According to r2SCAN molecular dynamics, the recoil ejection of C from the surface of adsorbate-free TiC(100) (kick along the outward normal to the C atom, which has 5 C-Ti bonds to the surface and is outermost, 0.75 nm² cell at 0 K, one trajectory after a recoil of 9.722 eV) has a local magnetic moment in the atomic spheres of the C at 49.72 fs of 1.06 μ_B and a local magnetic moment in the atomic spheres of the C at 64.64 fs of 1.06 μ_B.